Simulation summary

crystal; space group; system; method; remark; defect formation energy [eV]
Ga2AlPAs2; Imm2; neutral Al-on-Ga antisite, 30-atom cell, from the pure elements; PET-OMat-S (machine-learned potential); -; -0.33
Hf₂ZrTiO₈; Pm; neutral interstitial Hf (Hfᵢ), supercell size: 24 atoms, reference: pure elements; DFT (PBEsol); doubtful: it includes the strain energy of another functional's geometry; 1.57
Ag2InGaSe4; I-4; neutral Ga vacancy, 32-atom cell, from the pure elements; DFT (PBEsol); -; 3.28
spinel cadmium selenochromite; -; neutral Cd antisite on the Cr site (Cd_Cr), supercell size: 28 atoms, reference: pure elements; revTPSS; doubtful: it includes the strain energy of another functional's geometry; 1.20